Calculated properties

compound, system, method, remark, initial-state O 1s core-level binding energy shift relative to the O average in the defect-free film [eV], defect-induced initial-state shift in the O 1s binding energy of the same atom [eV]
low-density amorphous structure of InGaZnO4 at 5.53 grams per cubic centimetre, "O atom (bonded to 1 In and 2 Ga; 3.63 Å from the defect) at an O vacancy holding two H (charge 0; as two H on metals; the missing O was bonded to 2 In and 2 Zn; nearest metals In at 2.0 Å, Zn at 2.2 Å, In at 2.3 Å, Zn at 2.5 Å and Zn at 3.5 Å)", r²SCAN, not checked against measurements; a learned potential made the glass; with the core hole its sign may differ, 0.05, -0.03